## ordered In0.4Al0.6N (R3m), ε_biax = +2% in the (0001) plane
v2-sregTM results
calculated bandgap: 1.14 eV

## Mg3S2Se (Immm)
r2SCAN0 results
calculated bandgap: 4.36 eV

## RuTaAs (F-43m), ε_biax = +3% in the (111) plane
evGW0@r2SCAN results
calculated bandgap: 0.65 eV

## Pt4Zr3P4 (I-42m)
vdW-DF3-opt1 results
calculated bandgap: 0.53 eV

## Ge3C (P3m1)
HSE12+SOC results
calculated bandgap: 0.00 eV

## Ga2Al3P2Sb3 (R3m), at 6 GPa
DFT-HSE06 results
calculated bandgap: 0.95 eV

## Mg3BeTe4 (Cm), uniaxially strained by -1.5% along [010], zero transverse strain
DFT-HSE06 results
calculated bandgap: 3.11 eV

## ZnHfSc2 (P4/mmm)
BLYP results
calculated bandgap: 0.00 eV

## In7PAs6 (R3m), at 2 gigapascals
DFT-HSE06 results
calculated bandgap: 0.68 eV

## Al3Ti2Hf2 (P6/mmm)
DFT-HSE06 results
calculated bandgap: 0.00 eV

## TlHCl (I4/mmm)
DFT-HSE06 results
calculated bandgap: 4.35 eV

## Zn4ScBa (Pmmm)
DFT-HSE06 results
calculated bandgap: 0.00 eV

## In3BP4 (Amm2)
PBEsol+SOC results
remark: doubtful: the gap is so narrow that the bands may be crossed or inverted
calculated bandgap: 0.09 eV

## RbNaCaH4 (I4mm)
DFT-r2SCAN results
calculated bandgap: 3.42 eV

## ordered PbS0.25Se0.5Te0.25 (P2/m), ε_biax = +1.6% in the (001) plane
optB88-vdW results
calculated bandgap: 0.36 eV

## RuSr2H6 (Fm-3m), ε_biax = +3% in the (001) plane
DFT-HSE06 results
calculated bandgap: 3.58 eV

## ordered Mg0.2Zn0.8Se (I-4m2), ε_biax = -3% in the (001) plane
DFT-HSE06 results
calculated bandgap: 2.63 eV

## Zn3Cd4S6Se (R3m), at 3 gigapascals
r2SCAN0 results
calculated bandgap: 2.80 eV

## WNiO4 (P2/c)
HISS results
remark: not the ground state
calculated bandgap: 4.51 eV
lab value: band gap = 2.97 eV (wolframite)

## Ag3ScSr2 (P4/mmm)
HSEsol results
calculated bandgap: 0.00 eV

## BaYAgSe3 (Cmcm), on the lattice of BaYAgTe3
DFT-HSE06 results
calculated bandgap: 2.37 eV

## Al2GaAs3 (P3m1)
DFT-HSE06 results
calculated bandgap: 1.99 eV

## TiCo2Pt (P4/mmm), -2.25% biaxial strain in the (001) plane
WC results
calculated bandgap: 0.00 eV

## ordered In0.5Ga1.5PBi (Pm)
HSE03 results
calculated bandgap: 0.00 eV

## Cd3Hg2S5 (R3m)
DFT-PBEsol results
calculated bandgap: 0.15 eV

## Ru2Cu (P-6m2), on the lattice of Ru2Rh
rSCAN results
calculated bandgap: 0.00 eV

## GaGeO3 (P-31m)
DFT-r2SCAN results
calculated bandgap: 3.06 eV

## Sc2GaAlN4 (P2/m), +1% uniaxial strain along [100]
GW (G0W0 from r2SCAN) results
remark: doubtful: the step to a band edge, which was taken from another method's bands, may not hold here
calculated bandgap: 2.39 eV

## rhombohedral KNbO3 (R3m), +0.75% uniaxial strain along [1-100]
mBJ results
remark: doubtful: the cells may differ in a second way, such as a distortion that only some of them made, so their differences needn't come from the stated change
calculated bandgap: 3.03 eV

## KLuSe2 (P-3m1)
DFT-HSE06 results
calculated bandgap: 2.95 eV

## LiFeBr4 (I-4)
SCAN+rVV10 results
remark: doubtful: it relaxed to a cell whose proportions differ from the given one's by over 8%
calculated bandgap: 1.47 eV

## Hf3CO2 (Immm)
HISS+SOC results
calculated bandgap: 0.00 eV